Simulation summary

hexagonal lanthanum sesquioxide, Li atom occupying a La lattice site by r2SCAN → r_min(Li–O), charge state q = 0 1.99 Å, Li off-site displacement, q = 0 0.58 Å, r_min(Li–O), charge state q = -2 2.06 Å, Li off-site displacement, q = -2 0.74 Å
macedonite (lead(II) titanate), Li atom occupying a Pb lattice site by DD-RSH-CAM → r_min(Li–O), charge state q = +1 2.00 Å, Li off-site displacement, q = +1 0.97 Å, r_min(Li–O), charge state q = -1 2.00 Å, Li off-site displacement, q = -1 0.98 Å